Relaxed structures from a DFT study of Mn on Ge's site at the 30° Shockley partial in Ge (Fd-3m)

They can include metastable forms and reference structures, such as a clean host or a free molecule. Learned potentials proposed many of the starting structures, and made any amorphous part.

The defect in the dipole's cell (Ge575Mn, charge -1, net moment 4 μB), relaxed in r2SCAN:
576
Lattice="21.4749 -19.7064 0.976 20.3655 19.7064 -0.8394 0 0 16.0607" pbc="T T T"
Ge 12.51 9.429 -0.343
Ge 28.773 10.248 -0.272
Ge 17.223 6.149 -0.165
Ge 26.498 6.957 -0.178
Ge 19.522 9.421 -0.152
Ge 26.472 9.407 -0.193
Ge 14.849 10.248 -0.222
Ge 14.868 12.721 -0.208
Ge 17.279 3.69 -0.093
Ge 24.25 3.683 -0.069
Ge 24.191 6.137 -0.129
Ge 19.546 6.962 -0.133
Ge 21.843 10.236 -0.145
Ge 21.848 12.695 -0.119
Ge 17.209 13.533 -0.134
Ge 24.165 13.513 -0.143
Ge 17.262 15.999 -0.057
Ge 24.202 15.97 -0.079
Ge 21.946 2.86 -0.048
Ge 19.609 16.813 -0.031
Ge 19.747 -0.416 0.089
Ge 15.199 0.406 0.074
Ge 22.046 0.404 0.07
Ge 12.935 -0.43 0.154
Ge 12.969 -2.901 0.287
Ge 26.892 -2.869 0.269
Ge 29.305 -6.976 0.419
Ge 31.634 -3.65 0.434
Ge 10.746 -6.304 0.463
Ge 31.626 -6.124 0.513
Ge 10.74 -3.898 0.46
Ge 8.409 -7.027 0.587
Ge 6.139 -2.896 0.701
Ge 33.938 -2.759 0.689
Ge 6.204 -0.41 0.876
Ge 3.948 0.427 0.974
Ge 41.284 -0.421 1.114
Ge 38.997 0.416 1.165
Ge 4.233 2.886 1.201
Ge 6.602 3.687 1.28
Mn 34.247 -0.398 1.359
Ge 6.647 6.154 1.367
Ge 34.576 3.739 1.507
Ge 34.582 6.183 1.545
Ge 8.996 6.942 1.578
Ge 11.343 10.28 1.635
Ge 13.711 6.14 1.743
Ge 29.965 7 1.686
Ge 29.945 9.44 1.702
Ge 9.601 -0.654 1.794
Ge 11.435 2.811 1.752
Ge 32.29 2.892 1.771
Ge 13.755 3.674 1.831
Ge 27.672 6.146 1.817
Ge 16.039 6.966 1.825
Ge 16.024 9.431 1.798
Ge 18.354 10.245 1.849
Ge 25.314 10.225 1.823
Ge 25.312 12.675 1.844
Ge 18.46 2.864 1.939
Ge 25.425 2.862 1.939
Ge 20.773 3.681 1.947
Ge 27.721 3.69 1.88
Ge 20.713 6.138 1.884
Ge 23.028 6.954 1.877
Ge 23.001 9.409 1.859
Ge 18.366 12.709 1.875
Ge 20.695 13.522 1.897
Ge 25.558 0.404 2.032
Ge 20.745 15.981 1.968
Ge 23.071 16.806 1.953
Ge 16.287 -0.42 2.135
Ge 23.256 -0.418 2.066
Ge 30.112 -0.383 2.079
Ge 11.749 0.384 2.134
Ge 18.587 0.409 2.094
Ge 18.764 -16.814 2.193
Ge 21.085 -15.986 2.173
Ge 21.138 -13.527 2.249
Ge 21.067 -3.691 2.21
Ge 16.42 -2.876 2.226
Ge 23.38 -2.873 2.215
Ge 16.521 -12.693 2.309
Ge 23.463 -12.709 2.263
Ge 16.523 -10.243 2.335
Ge 23.479 -10.248 2.296
Ge 18.834 -9.421 2.293
Ge 25.806 -9.435 2.342
Ge 18.81 -6.966 2.28
Ge 25.794 -6.971 2.323
Ge 14.171 -6.167 2.348
Ge 21.123 -6.147 2.268
Ge 14.128 -3.712 2.292
Ge 28.086 -3.686 2.32
Ge 28.121 -6.151 2.4
Ge 9.581 -3.011 2.433
Ge 30.401 -2.823 2.375
Ge 30.491 -10.277 2.507
Ge 11.896 -9.465 2.462
Ge 11.881 -7.025 2.482
Ge 32.832 -6.937 2.556
Ge 7.254 -6.22 2.613
Ge 32.296 0.534 2.555
Ge 35.167 -6.097 2.74
Ge 7.276 -3.781 2.654
Ge 35.176 -3.598 2.749
Ge 7.579 0.374 2.8
Ge 37.562 -2.853 2.917
Ge 2.833 -0.427 2.974
Ge 0.551 0.418 3.033
Ge 37.797 -0.385 3.148
Ge 35.541 0.543 3.259
Ge 7.802 2.823 3.269
Ge 35.719 2.966 3.51
Ge 10.176 6.083 3.621
Ge 33.433 7.004 3.574
Ge 10.173 3.585 3.685
Ge 31.118 3.862 3.709
Ge 31.099 6.273 3.704
Ge 12.511 6.945 3.722
Ge 12.512 9.431 3.67
Ge 28.79 10.231 3.739
Ge 17.217 6.143 3.85
Ge 26.509 6.963 3.831
Ge 26.479 9.414 3.82
Ge 14.843 10.268 3.782
Ge 14.852 12.751 3.789
Ge 14.95 2.855 3.883
Ge 28.882 2.877 3.887
Ge 17.273 3.682 3.924
Ge 24.257 3.68 3.942
Ge 24.202 6.136 3.882
Ge 19.541 6.959 3.881
Ge 19.522 9.42 3.859
Ge 21.844 10.236 3.868
Ge 21.855 12.696 3.891
Ge 17.199 13.541 3.877
Ge 24.176 13.513 3.868
Ge 17.241 16.008 3.946
Ge 24.223 15.973 3.929
Ge 28.89 0.406 4.038
Ge 21.953 2.861 3.965
Ge 19.59 16.816 3.985
Ge 19.796 -0.414 4.091
Ge 26.628 -0.419 4.103
Ge 15.075 0.402 4.122
Ge 22.094 0.406 4.071
Ge 22.22 -16.816 4.17
Ge 24.56 -15.987 4.194
Ge 17.657 -15.949 4.234
Ge 17.593 -3.696 4.233
Ge 24.558 -3.697 4.248
Ge 19.895 -2.87 4.206
Ge 12.768 -0.456 4.232
Ge 17.681 -13.503 4.298
Ge 24.62 -13.525 4.274
Ge 19.993 -12.689 4.267
Ge 26.959 -12.714 4.339
Ge 19.996 -10.235 4.298
Ge 22.314 -9.422 4.3
Ge 15.343 -6.975 4.343
Ge 22.291 -6.966 4.286
Ge 17.649 -6.15 4.289
Ge 24.611 -6.155 4.314
Ge 12.97 -2.904 4.309
Ge 26.872 -2.868 4.286
Ge 13.067 -10.271 4.437
Ge 26.985 -10.244 4.364
Ge 15.366 -9.425 4.353
Ge 29.334 -6.943 4.435
Ge 29.324 -9.428 4.485
Ge 10.699 -6.176 4.486
Ge 31.669 -6.075 4.527
Ge 10.682 -3.713 4.491
Ge 31.683 -3.577 4.456
Ge 8.406 -7.027 4.603
Ge 6.184 -2.927 4.706
Ge 34.075 -2.806 4.822
Ge 6.403 -0.46 4.821
Ge 4.102 0.407 4.935
Ge 32.275 0.659 5.062
Ge 41.211 -0.419 5.153
Ge 38.919 0.424 5.213
Ge 4.257 2.877 5.203
Ge 34.447 -0.372 5.265
Ge 6.617 3.679 5.274
Ge 6.658 6.15 5.37
Ge 34.58 3.814 5.522
Ge 34.586 6.239 5.575
Ge 9.003 6.942 5.587
Ge 11.344 10.281 5.648
Ge 32.285 3.02 5.655
Ge 29.944 9.447 5.745
Ge 11.406 2.793 5.782
Ge 13.701 6.128 5.762
Ge 27.663 6.153 5.839
Ge 16.031 6.961 5.836
Ge 29.957 7.009 5.75
Ge 16.02 9.431 5.801
Ge 25.314 10.221 5.838
Ge 13.739 3.655 5.851
Ge 27.71 3.699 5.885
Ge 20.716 6.138 5.895
Ge 23.03 6.953 5.887
Ge 23.001 9.407 5.871
Ge 18.353 10.242 5.859
Ge 18.369 12.706 5.878
Ge 25.307 12.67 5.864
Ge 20.699 13.521 5.904
Ge 30.231 -0.365 5.987
Ge 18.465 2.863 5.95
Ge 25.416 2.865 5.963
Ge 20.776 3.682 5.959
Ge 20.752 15.981 5.969
Ge 23.082 16.808 5.955
Ge 16.325 -0.421 6.1
Ge 23.217 -0.419 6.12
Ge 18.615 0.409 6.075
Ge 25.505 0.409 6.103
Ge 18.756 -16.812 6.223
Ge 21.082 -15.984 6.196
Ge 21.063 -3.69 6.229
Ge 16.424 -2.877 6.232
Ge 23.373 -2.873 6.234
Ge 21.133 -13.524 6.267
Ge 16.532 -12.676 6.323
Ge 23.459 -12.702 6.282
Ge 23.48 -10.24 6.312
Ge 18.837 -9.414 6.312
Ge 18.809 -6.962 6.301
Ge 25.803 -6.96 6.336
Ge 21.121 -6.146 6.287
Ge 14.133 -3.715 6.313
Ge 28.099 -3.663 6.33
Ge 11.577 0.357 6.256
Ge 16.526 -10.229 6.353
Ge 11.897 -9.468 6.449
Ge 25.811 -9.426 6.36
Ge 11.885 -7.031 6.445
Ge 14.177 -6.169 6.356
Ge 28.134 -6.134 6.412
Ge 30.431 -2.805 6.396
Ge 30.494 -10.277 6.52
Ge 32.834 -6.937 6.578
Ge 7.247 -6.227 6.634
Ge 9.549 -3.002 6.582
Ge 7.254 -3.79 6.702
Ge 35.177 -6.136 6.782
Ge 35.212 -3.662 6.856
Ge 2.896 -0.424 6.924
Ge 7.399 0.412 6.92
Ge 37.578 -2.872 6.955
Ge 0.608 0.417 6.992
Ge 37.746 -0.403 7.224
Ge 9.533 -0.649 7.255
Ge 7.767 2.846 7.301
Ge 35.445 0.454 7.369
Ge 35.659 2.919 7.496
Ge 10.168 6.086 7.64
Ge 33.427 7.027 7.604
Ge 10.155 3.592 7.705
Ge 31.153 3.719 7.734
Ge 31.134 6.176 7.725
Ge 12.505 6.943 7.737
Ge 12.513 9.427 7.684
Ge 26.472 9.409 7.837
Ge 14.852 10.244 7.8
Ge 28.773 10.248 7.758
Ge 14.874 12.716 7.814
Ge 14.966 2.854 7.894
Ge 28.868 2.896 7.897
Ge 17.28 3.689 7.934
Ge 17.224 6.148 7.859
Ge 24.19 6.139 7.901
Ge 19.546 6.962 7.893
Ge 26.497 6.959 7.851
Ge 19.523 9.421 7.872
Ge 21.845 10.235 7.882
Ge 21.849 12.694 7.906
Ge 17.216 13.523 7.891
Ge 24.166 13.512 7.884
Ge 24.202 15.969 7.947
Ge 29.052 0.447 7.997
Ge 21.944 2.861 7.983
Ge 24.248 3.685 7.961
Ge 17.276 15.985 7.965
Ge 19.619 16.81 7.997
Ge 19.743 -0.415 8.123
Ge 26.751 -0.41 8.085
Ge 15.201 0.405 8.104
Ge 22.041 0.405 8.105
Ge 22.238 -16.817 8.178
Ge 24.575 -15.99 8.197
Ge 19.885 -2.87 8.223
Ge 12.936 -0.43 8.184
Ge 17.617 -15.978 8.253
Ge 17.661 -13.521 8.317
Ge 24.627 -13.528 8.281
Ge 19.98 -12.702 8.285
Ge 26.967 -12.722 8.349
Ge 19.993 -10.243 8.314
Ge 22.313 -9.424 8.316
Ge 22.296 -6.965 8.3
Ge 17.637 -6.147 8.307
Ge 24.618 -6.149 8.327
Ge 17.583 -3.692 8.251
Ge 24.565 -3.688 8.26
Ge 12.969 -2.902 8.317
Ge 26.887 -2.864 8.3
Ge 26.987 -10.25 8.377
Ge 15.359 -9.425 8.372
Ge 15.332 -6.976 8.363
Ge 13.047 -10.237 8.462
Ge 29.324 -9.431 8.499
Ge 29.327 -6.946 8.452
Ge 10.747 -6.306 8.494
Ge 31.662 -6.087 8.549
Ge 10.74 -3.899 8.49
Ge 31.664 -3.59 8.489
Ge 8.409 -7.027 8.617
Ge 6.141 -2.899 8.729
Ge 34.039 -2.826 8.878
Ge 6.208 -0.412 8.898
Ge 3.955 0.427 8.993
Ge 41.303 -0.425 9.13
Ge 39.02 0.418 9.185
Ge 4.237 2.886 9.23
Ge 6.605 3.687 9.309
Ge 34.268 -0.383 9.38
Ge 6.649 6.154 9.396
Ge 34.569 3.767 9.549
Ge 34.584 6.206 9.585
Ge 8.997 6.941 9.607
Ge 29.956 7.015 9.728
Ge 29.941 9.452 9.741
Ge 11.346 10.272 9.663
Ge 9.6 -0.655 9.822
Ge 11.435 2.809 9.782
Ge 32.264 2.997 9.779
Ge 13.712 6.137 9.771
Ge 16.029 9.421 9.821
Ge 13.755 3.671 9.86
Ge 27.714 3.699 9.914
Ge 20.712 6.141 9.914
Ge 27.666 6.154 9.852
Ge 16.041 6.958 9.85
Ge 23.027 6.956 9.908
Ge 23 9.411 9.889
Ge 18.357 10.238 9.876
Ge 25.314 10.225 9.854
Ge 18.372 12.699 9.902
Ge 25.31 12.676 9.874
Ge 20.7 13.517 9.925
Ge 18.459 2.866 9.97
Ge 25.42 2.866 9.972
Ge 20.772 3.683 9.978
Ge 20.751 15.976 9.997
Ge 23.076 16.804 9.981
Ge 23.25 -0.417 10.103
Ge 30.096 -0.391 10.08
Ge 18.585 0.411 10.127
Ge 25.548 0.41 10.072
Ge 18.768 -16.816 10.226
Ge 21.09 -15.986 10.202
Ge 21.064 -3.69 10.24
Ge 23.376 -2.872 10.245
Ge 16.286 -0.418 10.167
Ge 11.749 0.382 10.163
Ge 21.139 -13.527 10.279
Ge 16.525 -12.687 10.343
Ge 23.465 -12.709 10.293
Ge 23.48 -10.247 10.325
Ge 18.834 -9.42 10.324
Ge 18.81 -6.965 10.311
Ge 21.122 -6.146 10.299
Ge 14.127 -3.71 10.324
Ge 28.083 -3.679 10.35
Ge 16.42 -2.874 10.257
Ge 16.523 -10.238 10.367
Ge 25.809 -9.432 10.372
Ge 25.797 -6.968 10.352
Ge 14.171 -6.164 10.381
Ge 28.125 -6.146 10.432
Ge 30.405 -2.822 10.428
Ge 32.254 0.636 10.413
Ge 30.492 -10.279 10.537
Ge 11.894 -9.458 10.502
Ge 11.879 -7.02 10.518
Ge 9.58 -3.012 10.463
Ge 32.841 -6.948 10.592
Ge 7.254 -6.221 10.645
Ge 7.275 -3.781 10.684
Ge 35.191 -6.161 10.79
Ge 7.577 0.373 10.829
Ge 35.236 -3.693 10.865
Ge 37.609 -2.895 10.96
Ge 2.85 -0.429 10.994
Ge 0.575 0.415 11.049
Ge 37.905 -0.436 11.182
Ge 35.645 0.389 11.298
Ge 7.801 2.821 11.299
Ge 35.702 2.875 11.498
Ge 33.435 7.001 11.618
Ge 10.172 3.582 11.714
Ge 10.175 6.078 11.651
Ge 31.097 6.282 11.743
Ge 12.512 9.42 11.701
Ge 31.11 3.874 11.758
Ge 12.51 6.937 11.751
Ge 14.852 10.232 11.814
Ge 28.788 10.234 11.779
Ge 14.873 12.699 11.831
Ge 14.95 2.856 11.914
Ge 28.877 2.886 11.918
Ge 17.216 6.144 11.881
Ge 24.2 6.139 11.916
Ge 19.54 6.96 11.913
Ge 26.507 6.966 11.867
Ge 19.521 9.42 11.892
Ge 26.477 9.417 11.853
Ge 21.843 10.236 11.9
Ge 21.855 12.696 11.924
Ge 17.211 13.515 11.912
Ge 24.176 13.513 11.9
Ge 21.953 2.863 11.998
Ge 17.272 3.683 11.955
Ge 24.257 3.683 11.977
Ge 17.262 15.976 11.997
Ge 24.223 15.973 11.961
Ge 19.603 16.805 12.019
Ge 19.794 -0.412 12.124
Ge 26.65 -0.415 12.128
Ge 22.093 0.408 12.107
Ge 28.921 0.415 12.067
Ge 22.226 -16.818 12.199
Ge 24.563 -15.988 12.222
Ge 19.895 -2.869 12.237
Ge 15.073 0.403 12.154
Ge 17.637 -15.985 12.262
Ge 17.67 -13.528 12.329
Ge 24.62 -13.527 12.303
Ge 19.985 -12.704 12.297
Ge 19.991 -10.245 12.328
Ge 22.31 -9.428 12.33
Ge 22.289 -6.969 12.315
Ge 24.61 -6.156 12.342
Ge 17.649 -6.15 12.32
Ge 17.593 -3.695 12.265
Ge 24.554 -3.697 12.275
Ge 12.969 -2.903 12.34
Ge 26.868 -2.867 12.316
Ge 12.766 -0.455 12.263
Ge 26.959 -12.716 12.369
Ge 26.985 -10.246 12.394
Ge 15.366 -9.424 12.386
Ge 15.343 -6.973 12.375
Ge 13.069 -10.272 12.474
Ge 29.324 -9.432 12.515
Ge 29.333 -6.949 12.465
Ge 10.697 -6.172 12.52
Ge 10.681 -3.709 12.523
Ge 31.689 -3.597 12.496
Ge 8.404 -7.024 12.638
Ge 31.671 -6.092 12.559
Ge 6.184 -2.927 12.737
Ge 34.086 -2.85 12.87
Ge 6.401 -0.46 12.853
Ge 4.1 0.405 12.968
Ge 32.35 0.613 12.987
Ge 41.263 -0.43 13.173
Ge 38.995 0.415 13.232
Ge 4.255 2.875 13.234
Ge 34.51 -0.429 13.304
Ge 6.616 3.676 13.304
Ge 6.656 6.146 13.4
Ge 34.602 3.746 13.545
Ge 34.597 6.19 13.598
Ge 9.001 6.936 13.616
Ge 32.302 2.969 13.665
Ge 11.341 10.268 13.677
Ge 11.404 2.793 13.813
Ge 13.7 6.127 13.794
Ge 29.962 7 13.795
Ge 16.022 9.423 13.843
Ge 29.945 9.441 13.781
Ge 13.737 3.655 13.882
Ge 27.716 3.698 13.924
Ge 20.715 6.14 13.928
Ge 27.665 6.152 13.872
Ge 16.032 6.956 13.872
Ge 23.028 6.954 13.92
Ge 22.999 9.409 13.904
Ge 18.354 10.238 13.896
Ge 25.311 10.222 13.871
Ge 18.371 12.701 13.922
Ge 25.305 12.672 13.897
Ge 20.701 13.519 13.94
Ge 30.289 -0.378 13.992
Ge 18.464 2.865 13.983
Ge 25.421 2.864 13.995
Ge 20.775 3.683 13.991
Ge 20.755 15.979 14.009
Ge 23.083 16.808 13.989
Ge 16.324 -0.42 14.131
Ge 23.232 -0.418 14.149
Ge 18.613 0.41 14.108
Ge 25.526 0.408 14.134
Ge 21.083 -15.985 14.223
Ge 18.762 -16.819 14.251
Ge 21.134 -13.527 14.297
Ge 23.459 -12.704 14.311
Ge 23.478 -10.243 14.341
Ge 18.835 -9.421 14.342
Ge 18.809 -6.966 14.331
Ge 21.121 -6.148 14.317
Ge 14.133 -3.715 14.344
Ge 21.064 -3.691 14.258
Ge 16.424 -2.877 14.263
Ge 23.375 -2.874 14.264
Ge 11.574 0.357 14.288
Ge 16.531 -12.689 14.352
Ge 16.525 -10.239 14.381
Ge 25.808 -9.43 14.389
Ge 25.8 -6.964 14.364
Ge 14.176 -6.169 14.387
Ge 28.129 -6.142 14.44
Ge 28.091 -3.67 14.352
Ge 30.421 -2.825 14.423
Ge 11.896 -9.467 14.482
Ge 11.884 -7.03 14.477
Ge 30.49 -10.285 14.551
Ge 32.829 -6.955 14.612
Ge 9.547 -3 14.614
Ge 7.245 -6.225 14.667
Ge 7.252 -3.788 14.735
Ge 35.183 -6.181 14.8
Ge 35.206 -3.728 14.891
Ge 37.573 -2.888 14.979
Ge 2.896 -0.423 14.963
Ge 0.608 0.414 15.036
Ge 7.394 0.412 14.955
Ge 37.813 -0.417 15.203
Ge 9.53 -0.647 15.289
Ge 7.765 2.846 15.333
Ge 35.527 0.346 15.436
Ge 35.681 2.84 15.522
Ge 33.436 7.004 15.623
Ge 10.154 3.592 15.737
Ge 10.166 6.087 15.671
Ge 31.188 3.66 15.778
Ge 31.152 6.132 15.753
Ge 12.504 6.944 15.769
Ge 14.965 2.855 15.926
Ge 28.885 2.884 15.927
Ge 29.102 0.438 16.026
Ge 26.786 -0.414 16.111
Ge 22.233 -16.82 16.209
Ge 24.57 -15.995 16.227
Ge 17.611 -15.986 16.279
Ge 17.664 -13.529 16.346
Ge 24.622 -13.534 16.311
Ge 19.98 -12.705 16.315
Ge 19.993 -10.246 16.344
Ge 22.313 -9.425 16.346
Ge 22.297 -6.966 16.33
Ge 17.637 -6.15 16.336
Ge 17.584 -3.694 16.281
Ge 24.568 -3.689 16.29
Ge 19.887 -2.871 16.253
Ge 26.96 -12.732 16.379
Ge 26.977 -10.264 16.407
Ge 15.36 -9.431 16.4
Ge 15.332 -6.98 16.392
Ge 24.619 -6.15 16.357
Ge 13.05 -10.254 16.484
Ge 29.309 -9.452 16.528
